DFT results

Y7MnIn8Te16 (R-3m, rhombohedral)
functional: HSEsol
calculated band gap: 0.00 eV

Ca2GaSbO6 (P2_1/c, monoclinic)
functional: HSE06 hybrid DFT
calculated band gap: 4.28 eV

AgCuZnGeTe4 (I-4, tetragonal)
functional: HSE06 hybrid DFT
calculated band gap: 1.01 eV

TlLaP2S6 (P21/c)
functional: HSEsol
calculated band gap: 3.46 eV

Ag2MgSiS4 (Pc)
functional: evGW0
calculated band gap: 3.65 eV

La3InO6 (Cmc2_1, orthorhombic)
functional: an optimally tuned hybrid with spin-orbit coupling
calculated band gap: 4.85 eV

Zn2TeI3 (P21/c)
functional: HSE06 hybrid DFT
calculated band gap: 2.82 eV

Nb2Cu (Fmmm, orthorhombic)
functional: GGA-PBEsol
calculated band gap: 0.00 eV

Y15MoO18(O2)7 (Cm)
functional: r2SCAN meta-GGA
calculated band gap: 0.80 eV

Ta4Sn (C2/m, monoclinic)
functional: r2SCAN meta-GGA
calculated band gap: 0.00 eV

ZrPdSb (Pnma, orthorhombic)
functional: r2SCAN meta-GGA
calculated band gap: 0.00 eV

Ta4FeGe (P4/mcc, tetragonal)
functional: r2SCAN meta-GGA
calculated band gap: 0.00 eV